Calculated properties

| compound | system | functional | remark | classical electron capture barrier at charge -1 from the configuration coordinate diagram [eV] |
|---|---|---|---|---|
| monoclinic HfO2 | strontium replacing hafnium (Sr_Hf), net spin 1 μB at charge -1 and 0 μB at charge -2 | HSE06 | one charge is never the lowest (negative U); such barriers missed their lab check, and real ones can be far lower | 1.09 |